Computed values

Task: estimate the RPBE//r²SCAN+rVV10 result for the etch step (*O)2SiF2 + HF(g) + H2O(g) → (*O)SiF3 + *OH + H2O(g) (HF breaking the Si-O back bond, with H2O as the proton's relay; once the site has reacted with 1 HF) on hydroxylated α-cristobalite SiO2(101) surface with a single-silanol density of 4.9 OH/nm² (1.63 nm² cell) (remark: not checked against measurements).
Answer: co-adsorption energy of both molecules before reaction (negative if bound) -0.70 eV, energy change of reaction, separated reactants to products after desorption -0.03 eV, reaction energy from the separated reactants to the separated products, at the best site found -0.29 eV, energy of the adsorbed products relative to the separated reactants, before desorption -0.35 eV and product desorption energy 0.32 eV

Task: estimate the ωB97M-V//r²SCAN+rVV10 result for the etch step (*Ge)2(*GeH)SiF + HF(g) + H2O(g) → (*Ge)(*GeH)SiF2 + *GeH + H2O(g) (HF breaking the Si-Ge back bond, with H2O as the proton's relay; Ge in place of three of the site's Si neighbours) on Si(100)-(2×1), with one H on each dimer atom (1.18 nm² cell) (remark: not checked against measurements).
Answer: co-adsorption energy of both molecules before reaction (negative if bound) -0.85 eV, energy change of reaction, separated reactants to products after desorption -0.73 eV, energy of the adsorbed products relative to the separated reactants, before desorption -1.10 eV and product desorption energy 0.37 eV